trigonal NaTlUF₆ (P-31c) by r2SCAN+U → number of electrons in occupied 5f states per U atom 2.7, centre of gravity of the occupied U 5f states with respect to the top of the valence band -1.33 eV, number of electrons in occupied 2p states per F atom 5.5, centre of gravity of the occupied F 2p states with respect to the top of the valence band -4.99 eV
orthorhombic Ca₂BiO₂(AsO₄) (Cmc2₁) by r²SCAN → number of electrons in occupied 4p states per As atom 1.2, centre of gravity of the occupied As 4p states with respect to the top of the valence band -5.01 eV, number of electrons in occupied 2p states per O atom 5.1, centre of gravity of the occupied O 2p states with respect to the top of the valence band -2.46 eV
orthorhombic Cs₄AuCl₃ (Cmmm) by r2SCAN+rVV10 → number of electrons in occupied 5p states per Cs atom 6.0, centre of gravity of the occupied Cs 5p states with respect to the top of the valence band -7.27 eV, number of electrons in occupied 5d states per Au atom 10, centre of gravity of the occupied Au 5d states with respect to the top of the valence band -1.15 eV, number of electrons in occupied 3p states per Cl atom 5.8, centre of gravity of the occupied Cl 3p states with respect to the top of the valence band -1.70 eV
VNi4Ga (C2/m) by r²SCAN → number of electrons in occupied 4p states per Ga atom 2.7, band center ε_4p − EF of occupied Ga states -4.12 eV
orthorhombic ScIn₅ (Cmmm) by r²SCAN → number of electrons in occupied 3d states per Sc atom 2.0, band center ε_3d − EF of occupied Sc states -1.67 eV, number of electrons in occupied 5s states per In atom 1.2, band center ε_5s − EF of occupied In states -5.19 eV, number of electrons in occupied 5p states per In atom 1.9, band center ε_5p − EF of occupied In states -3.47 eV
Cu4Au4Ge (I4/mmm) by r²SCAN → number of electrons in occupied 3d states per Cu atom 9.8, band center ε_3d − EF of occupied Cu states -2.59 eV, number of electrons in occupied 5d states per Au atom 9.7, band center ε_5d − EF of occupied Au states -4.92 eV, number of electrons in occupied 4s states per Ge atom 1.7, band center ε_4s − EF of occupied Ge states -8.48 eV
orthorhombic Rb₇NbAs₄ (Pmn2₁) by r2SCAN+rVV10 → number of electrons in occupied 4p states per Rb atom 6.0, centre of gravity of the occupied Rb 4p states with respect to the top of the valence band -12.17 eV, number of electrons in occupied 4d states per Nb atom 4.0, number of electrons in occupied 4s states per As atom 1.7, centre of gravity of the occupied As 4s states with respect to the top of the valence band -9.17 eV, number of electrons in occupied 4p states per As atom 4.4
orthorhombic MnAl₆ (Cmcm) by r²SCAN → number of electrons in occupied 3d states per Mn atom 6.2, band center ε_3d − EF of occupied Mn states -1.87 eV, number of electrons in occupied 3p states per Al atom 2.1, band center ε_3p − EF of occupied Al states -4.22 eV
triclinic Cu₇Zn₄Ge (P-1) by r²SCAN → number of electrons in occupied 3d states per Cu atom 9.8, band center ε_3d − EF of occupied Cu states -3.45 eV, number of electrons in occupied 3d states per Zn atom 10, band center ε_3d − EF of occupied Zn states -7.90 eV, number of electrons in occupied 4s states per Ge atom 1.6, band center ε_4s − EF of occupied Ge states -9.24 eV
tetragonal CsRbNpO₄ (I4mm) by r2SCAN+U → number of electrons in occupied 5p states per Cs atom 5.9, centre of gravity of the occupied Cs 5p states with respect to the top of the valence band -7.13 eV, number of electrons in occupied 4p states per Rb atom 5.9, centre of gravity of the occupied Rb 4p states with respect to the top of the valence band -9.84 eV, number of electrons in occupied 6d states per Np atom 1.7, centre of gravity of the occupied Np 6d states with respect to the top of the valence band -3.07 eV
K2WBr4Cl2 (C2/m) by r2SCAN+U+rVV10 → number of electrons in occupied 3p states per K atom 6.0, centre of gravity of the occupied K 3p states with respect to the top of the valence band -12.68 eV, number of electrons in occupied 5d states per W atom 4.3, number of electrons in occupied 4p states per Br atom 5.5, centre of gravity of the occupied Br 4p states with respect to the top of the valence band -2.02 eV, number of electrons in occupied 3p states per Cl atom 5.5
rhombohedral BiCO₃ (R-3m) by r2SCAN+rVV10 → number of electrons in occupied 2p states per O atom 4.7, centre of gravity of the occupied O 2p states with respect to the top of the valence band -4.45 eV